| compound | case | functional | remark | result |
|---|---|---|---|---|
| uncovered (0001) face of ruthenium | Ti atom (in Cl3Ti; bonded to 3 Cl, and to Ru of the surface) of the adsorbed product of the step TiCl4 → TiCl3* + Cl*, coverage 0.99 per nm² | r2SCAN ΔSCF on r2SCAN+rVV10 geometries | its lab check passed, but had no case like this; its calibration, in a metal, may not carry over; the product may have lower forms; less sure for a transition metal in a compound | titanium 2p3/2 electron binding energy below the Fermi level after calibration against a single experimental peak 454.61 eV |
| bare (001) surface of C54-TiSi2 | surface Ti atom (bonded to 8 Si, and to O of the adsorbate; level with the adsorbate-free surface's top heavy atom; one of 2 alike) beside intact adsorbed acetylacetone (enol), coverage 0.64 per nm² | PBEsol ΔSCF on r2SCAN+rVV10 geometries | its lab check passed, but had no case like this; the thin slab distorts; the surface is metastable, as it has a lower form; its calibration, in a metal, may not carry over | titanium 2p3/2 electron binding energy below the Fermi level after calibration against a single experimental peak 454.01 eV |
| a-SiO2 with OH coverage of 4.1 nm⁻² | Ti atom (bonded to 4 F, and to 2 O of the surface) of intact adsorbed TiF4, coverage 0.69 per nm² | PBEsol ΔSCF on r2SCAN+rVV10 geometries | its lab check passed, but had no case like this; one small patch, and a learned potential made the glass; the surface is metastable, as it has a lower form; its calibration, in a metal, may not carry over; less sure, as electrons probably drifted into a level that the hole pulls down; less sure for a transition metal in a compound | Ti 2p3/2 BE (vs. E_vac of the adsorbate-free surface, one-point calibration to experiment) 465.00 eV |
| (111) surface of TiN with a full oxygen overlayer where the next nitrogen layer would lie and hydrogen on every third oxygen atom | surface Ti atom (bonded to 2 O and 3 N, and to O of the adsorbate; 1.1 Å below the adsorbate-free surface's top heavy atom; one of 2 alike) beside adsorbed atomic O, coverage 1.08 per nm² | r2SCAN ΔSCF on r2SCAN+rVV10 geometries | its lab check passed, but had no case like this; an idealized termination; its calibration, in a metal, may not carry over; a bond of the surface opens | titanium 2p3/2 electron binding energy below the Fermi level after calibration against a single experimental peak 455.15 eV |
| orthorhombic Hf0.5Zr0.5O2 capacitor with TiN(111) electrodes | Ti atom (bonded to 5 N at 2.07 to 2.14 Å; 2.2 Å from the defect's centre; 2.3 Å into the electrode from the electrode's outer plane that the polarization points away from) at an N vacancy (3.5 Å into the electrode from the electrode's outer plane that the polarization points towards) in a stack | PBEsol ΔSCF on r2SCAN geometries | atoms' shifts narrowly missed their lab check; one small model of the interface; the stack's own moments are left out | Ti 2p3/2 CEBE (zero at E_F, scale calibrated to one measured line) 455.33 eV; shift in the titanium 2p binding energy from its average in the interior of the electrode in the structure without the defect -0.24 eV; Ti 2p initial-state shift with respect to the average binding energy in the electrode interior of the defect-free stack -0.31 eV; final-state contribution to the Ti 2p core-level shift relative to the mean line inside the electrode without the defect 0.07 eV |
| Mo(110) slab with a p(2×1) array of O adatoms in threefold-coordinated hollows (½ monolayer) | Ti atom (in Cl2Ti; bonded to 2 Cl, and to 2 O and Mo of the surface) of reacted TiCl4 (split into Cl2Ti (on Mo and O) and 2 × Cl (on Mo)), coverage 0.89 per nm² | r2SCAN ΔSCF on r2SCAN+rVV10 geometries | its lab check passed, but had no case like this; its calibration, in a metal, may not carry over; other products may be lower; less sure for a transition metal in a compound | titanium 2p3/2 electron binding energy below the Fermi level after calibration against a single experimental peak 455.59 eV |
| amorphous HfO2 between TiN(111) electrodes with 5.2 more O per nm² | Ti atom (bonded to 3 N at 2.04 to 2.06 Å and 3 O at 2.13 to 2.34 Å; in the electrode's outer plane) in a stack | LAK ΔSCF on r2SCAN geometries | atoms' shifts narrowly missed their lab check; one small model of the interface; the stack has a lower, rebuilt form | Ti 2p3/2 CEBE (zero at E_F, scale calibrated to one measured line) 454.90 eV; Ti 2p core-level shift relative to the mean binding energy inside the electrode -0.18 eV |
| bare amorphous InGaZnO4 substrate | Ti atom (bonded to 4 Cl, and to 2 O of the surface) of intact adsorbed TiCl4, coverage 0.86 per nm² | PBEsol ΔSCF on r2SCAN+rVV10 geometries | its lab check passed, but had no case like this; one small patch, and a learned potential made the glass; its calibration, in a metal, may not carry over; less sure, as electrons probably drifted into a level that the hole pulls down; less sure for a transition metal in a compound | Ti 2p3/2 BE (vs. E_vac of the adsorbate-free surface, one-point calibration to experiment) 463.56 eV |
| metal-insulator-metal stack of amorphous HfO2 and amorphous SiO2 with TiN(001) electrodes (oxygen excess of 1.7 nm⁻²) | Ti atom (bonded to 6 N at 1.88 to 2.41 Å; bonded to the added N; 0.3 Å outside the electrode's outer plane against the amorphous HfO2) at interstitial N (2.1 Å into the amorphous HfO2 from the electrode's outer plane) in a stack | PBEsol ΔSCF on r2SCAN geometries | atoms' shifts narrowly missed their lab check; one small model of the interface; includes a wider rearrangement of the stack | Ti 2p3/2 CEBE (zero at E_F, scale calibrated to one measured line) 456.13 eV; shift in the titanium 2p binding energy from its average in the interior of the electrode in the structure without the defect 0.55 eV; Ti 2p initial-state shift with respect to the average binding energy in the electrode interior of the defect-free stack 0.26 eV; final-state contribution to the Ti 2p core-level shift relative to the mean line inside the electrode without the defect 0.29 eV |
| clean anatase-TiO2(101) slab | surface Ti atom (bonded to 5 O, and to Cl of the adsorbate; 0.7 Å below the adsorbate-free surface's top heavy atom) beside intact adsorbed MoO2Cl2, coverage 0.86 per nm² | r2SCAN ΔSCF on r2SCAN+rVV10 geometries | its lab check passed, but had no case like this; partly dissociated, with a bond stretched by over 18%; its calibration, in a metal, may not carry over; less sure for a transition metal in a compound | Ti 2p3/2 BE (vs. E_vac of the adsorbate-free surface, one-point calibration to experiment) 463.55 eV |
| ZrO2 (monoclinic, (010) orientation) between TiN(001) electrode layers | Ti atom (bonded to 6 N at 2.09 to 2.15 Å; 4.2 Å into the electrode from the electrode's outer plane) in a stack | r2SCAN ΔSCF | atoms' shifts narrowly missed their lab check; one small model of the interface; the stack has a lower, rebuilt form; the stack's own moments are left out | Ti 2p3/2 CEBE (zero at E_F, scale calibrated to one measured line) 455.12 eV; Ti 2p core-level shift relative to the mean binding energy inside the electrode 0.00 eV |
| gaseous tetrakis(dimethylamido)titanium (Ti(NMe2)4) | Ti atom (bonded to 4 N), isolated molecule | HSE06 ΔSCF on r2SCAN+rVV10 geometries | its calibration, in a metal, may not carry over; less sure for a transition metal in a compound | Ti 2p3/2 photoelectron peak position on a vacuum-referenced binding-energy scale calibrated with one experimental line 460.57 eV |
| uncovered (0001) face of titanium | surface Ti atom (bonded to 9 Ti; level with the surface's top heavy atom; one of 16 alike) | r2SCAN ΔSCF on r2SCAN+rVV10 geometries | its lab check passed, but had no case like this | titanium 2p3/2 electron binding energy below the Fermi level after calibration against a single experimental peak 453.67 eV; XPS chemical shift of Ti 2p3/2 from the substrate component -0.06 eV; initial-state contribution to the substrate-referenced titanium 2p3/2 binding-energy shift 0.13 eV; final-state component of the Ti 2p3/2 CLS (referenced to the substrate line) -0.19 eV |